DFT results

We ran DFT-PBEsol on InGa2Sb2P (space group Cmc21) and found that its longitudinal speed of sound in a polycrystal is 4.198 km/s, its transverse speed of sound in a polycrystal is 2.355 km/s and its elastic Debye temperature is 259.5 K. When cubic LuCu2 (space group Fd-3m) is calculated with SevenNet-l3i5 (machine-learned potential), the longitudinal speed of sound in a polycrystal is 3.547 km/s, the transverse speed of sound in a polycrystal is 1.660 km/s and the elastic Debye temperature is 218.9 K. When cubic Ba4Po3Te (space group Pm-3m) is calculated with DFT-PBEsol, the longitudinal speed of sound in a polycrystal is 2.884 km/s, the transverse speed of sound in a polycrystal is 1.629 km/s and the elastic Debye temperature is 153.1 K. We ran DFT-PBEsol on monoclinic La3YLu2Se3S3 (space group Cm) and found that its longitudinal speed of sound in a polycrystal is 4.523 km/s, its transverse speed of sound in a polycrystal is 2.458 km/s and its elastic Debye temperature is 286.8 K. When cubic Y2Ir6B (space group Fm-3m) is calculated with SevenNet-l3i5 (machine-learned potential), the longitudinal speed of sound in a polycrystal is 4.072 km/s, the transverse speed of sound in a polycrystal is 1.780 km/s and the elastic Debye temperature is 238.8 K. When cubic TiCuCoAl (space group F-43m) is calculated with PET-OMat-S (machine-learned potential), the longitudinal speed of sound in a polycrystal is 5.969 km/s, the transverse speed of sound in a polycrystal is 2.883 km/s and the elastic Debye temperature is 410.7 K. When orthorhombic TiVC (space group Pmn2_1) is calculated with DFT-PBEsol, the longitudinal speed of sound in a polycrystal is 8.668 km/s, the transverse speed of sound in a polycrystal is 4.882 km/s and the elastic Debye temperature is 710.8 K. When cubic MgLaCuZn (space group F-43m) is calculated with SevenNet-l3i5 (machine-learned potential), the longitudinal speed of sound in a polycrystal is 4.024 km/s, the transverse speed of sound in a polycrystal is 2.046 km/s and the elastic Debye temperature is 246.1 K.